{"formula": "RuCoNi2Si8", "sg": "I4/mmm", "xc": "DFT (r2SCAN)", "density of electronic states g(E) within roughly 0.4 eV on either side of the Fermi level [states/eV per atom]": 0.275}
{"formula": "HfMoN2(100) slab", "sg": "Pnma", "case": "5.4 Å thin film", "xc": "PET-OMat-S (machine-learned potential)", "surface energy per unit area [J m-2]": 2.59}
{"formula": "Ga2SnBi2", "sg": "I4/mmm", "case": "indium-for-tin substitution (In_Sn), substitution level 1/5", "xc": "DFT (LDA)", "density of electronic states g(E) within roughly 0.4 eV on either side of the Fermi level [states/eV per atom]": 0.526}
{"formula": "Mg4Ag3Sn", "sg": "R-3m", "case": "(11-20) surface, 4.7 Å film", "xc": "DFT (r2SCAN)", "theoretical band-gap energy [eV]": 0.00}
{"formula": "BaAgBiTe3(010) slab", "sg": "P21/m", "case": "6.8 Å thin film", "xc": "DFT (r2SCAN)", "surface energy per unit area [J m-2]": 0.47}
{"formula": "Sn3S4Se2", "sg": "R3", "case": "2D slab, 3-layer slab", "xc": "rVV10", "remark": "doubtful", "electron affinity [eV]": 5.36}
{"formula": "potassium hexachloroniobate(IV)", "sg": "P-3m1", "xc": "r2SCAN+SOC", "density of electronic states g(E) within roughly 0.2 eV on either side of the Fermi level [states/eV per atom]": 1.033}
{"formula": "CdSn4Te5", "sg": "I4/m", "case": "(100) surface, 4.9 Å film", "xc": "DFT-PBEsol", "surface energy per unit area [J m-2]": 0.34}
{"formula": "magnesium boron nitride(110) slab", "sg": "P4/mmm", "case": "4.4 Å thin film", "xc": "hybrid DFT (HSE06)", "electron affinity [eV]": 2.77}
{"formula": "CsMg2Zn2As3", "sg": "P-4m2", "case": "neutral arsenic-site vacancy (V_As) (4-fold site), 32-site supercell", "xc": "DD-r2SCANH", "remark": "doubtful: a missing or small moment may come from starting with too little spin, or none", "theoretical widest gap in the density of states around EF [eV]": 0.503, "theoretical ε(lowest unoccupied) − ε(highest occupied) [eV]": 0.000, "total spin magnetic moment of the cell [Bohr magnetons]": 0.000, "largest on-site spin moment [Bohr magnetons]": 0.000}
{"formula": "MgHfZrZn(110) slab", "sg": "P4mm", "case": "6.5 Å thin film", "xc": "r2SCAN+SOC", "density of electronic states g(E) within roughly 0.2 eV on either side of the Fermi level [states/eV per atom]": 1.002}
{"formula": "BaCaPb(101) slab", "sg": "P4/nmm", "case": "4.4 Å thin film", "xc": "TASK", "ionisation energy [eV]": 1.91}
{"formula": "Cd4Zn2S5Te", "sg": "P3m1", "xc": "r2SCAN+rVV10", "theoretical widest gap in the density of states around EF [eV]": 0.679, "theoretical ε(lowest unoccupied) − ε(highest occupied) [eV]": 0.679}
{"formula": "CsNi2F6", "sg": "I41/amd", "xc": "r2SCAN+rVV10", "density of electronic states g(E) within roughly 0.4 eV on either side of the Fermi level [states/eV per atom]": 0.250, "near-EF spin polarization [%]": 50.82, "largest on-site spin moment [Bohr magnetons]": 1.378}
{"formula": "Ti2Mo2C3", "sg": "R-3m", "case": "B substituting for C (next to 6 Ti), 1 in 12", "xc": "PET-OMat-S (machine-learned potential)", "energy of substitution [eV]": 1.10}
{"formula": "Ba5Co5O14", "sg": "P-3m1", "xc": "r2SCAN+rVV10", "E_f [eV atom⁻¹]": -2.14}
{"formula": "CoNiAl6", "sg": "R3m", "xc": "BEEF-vdW", "magnetic moment [μ_B/atom]": 0.21}
{"formula": "Y4TaN5", "sg": "I4", "xc": "r2SCAN+D3(BJ)", "density of electronic states g(E) within roughly 0.2 eV on either side of the Fermi level [states/eV per atom]": 0.234}
{"formula": "Ru2BiO6(11-20) slab", "sg": "P-31m", "case": "5.2 Å thin film", "xc": "DFT-PBEsol", "surface energy per unit area [J m-2]": 1.09}
{"formula": "SnPbGeBr6", "sg": "P312", "xc": "vdW-DF2", "hole effective mass (harmonic mean over directions) [m₀]": 0.925, "enthalpy of mixing ΔH_mix from the P-31m end members Pb2GeBr6 and Sn2GeBr6 [meV/atom]": 0.131}
{"formula": "Pt2Ni12Ge7", "sg": "P-6", "case": "silicon-for-germanium substitution (Si_Ge) (site 1 of 3), substitution level 1/14", "xc": "DFT (r2SCAN)", "unit-cell edge length a [angstrom]": 10.04, "cell parameter along the c axis [angstrom]": 2.928, "mean dopant-site bond length (CN = 9) [angstrom]": 2.392, "relative change in volume per atom [%]": -0.490}
{"formula": "full-Heusler ScPd2Pb", "xc": "rMS-RPBEl", "density of electronic states g(E) within roughly 0.4 eV on either side of the Fermi level [states/eV per atom]": 0.460}
{"formula": "ilmenite-type sodium manganese trichloride", "case": "neutral chlorine interstitial (Cl_i), 30-site supercell", "xc": "DFT (LDA)", "total spin magnetic moment of the cell [Bohr magnetons]": 29, "largest on-site spin moment [Bohr magnetons]": 4.300}
{"formula": "Mg2PtSn(0001) slab", "sg": "P63/mmc", "case": "12.6 Å thin film", "xc": "mTASK", "remark": "doubtful", "work function φ [eV]": 1.48}
{"formula": "CoPtCu4", "sg": "P-3m1", "xc": "DFT (r2SCAN)", "V/N [Å3/atom]": 12.3}
{"formula": "Hf2WAl3", "sg": "R-3m", "case": "tin-for-aluminum substitution (Sn_Al), substitution level 1/12", "xc": "HISS+SOC", "density of electronic states g(E) within roughly 0.4 eV on either side of the Fermi level [states/eV per atom]": 0.389}
{"formula": "Zr6MoRh(100) slab", "sg": "I4/mmm", "case": "11.6 Å thin film", "xc": "HISS", "theoretical band-gap energy [eV]": 0.00}
{"formula": "MgGdAg", "sg": "P-62m", "xc": "DFT (r2SCAN)", "remark": "not the ground state; doubtful: it relaxed to a cell whose proportions differ from the given one's by over 8%", "magnetic moment [μ_B/atom]": 2.70}
{"formula": "SrAgBi(110) slab", "sg": "F-43m", "case": "7.5 Å thin film", "xc": "hybrid DFT (HSE06)", "ionisation energy [eV]": 4.05}
{"formula": "cadmium(II) sulfide", "sg": "Pmmn", "case": "selenium-for-sulfur substitution (Se_S) (site 1 of 2), substitution level 1/12", "xc": "sX-LDA", "theoretical widest gap in the density of states around EF [eV]": 1.697, "theoretical ε(lowest unoccupied) − ε(highest occupied) [eV]": 1.697, "measured": "undoped CdS (wurtzite, P63mc): band gap 2.42 eV (at Γ)"}
{"formula": "BaCuP2O7", "sg": "P-1", "case": "strontium-for-barium substitution (Sr_Ba), substitution level 1/4", "xc": "HSE12", "theoretical ε(lowest unoccupied) − ε(highest occupied) [eV]": 4.982, "total spin magnetic moment of the cell [Bohr magnetons]": 4, "largest on-site spin moment [Bohr magnetons]": 0.826}
{"formula": "Nb4AuSiC2", "sg": "P-6m2", "case": "neutral silicon antisite on the carbon site (Si_C), supercell size: 32 atoms, reference: pure elements", "xc": "hybrid DFT (HSE06)", "remark": "doubtful: it includes the strain energy of another functional's geometry", "defect formation enthalpy ΔHf [eV]": 3.02}